First-principles data

crystal & symmetry & case & functional & energy of formation [eV] \\
\hline
CdO$_{7}$Zn$_{6}$ & Imm2 & neutral O-site vacancy (site 3 of 4), 28-atom cell, from the pure elements & HSE06 hybrid DFT & 3.43 \\
NiPb$_{3}$Y$_{5}$ & P6$_{3}$/mcm & neutral Y antisite on the Pb site, 36-atom cell, from the pure elements & DFT (PBEsol) & 2.36 \\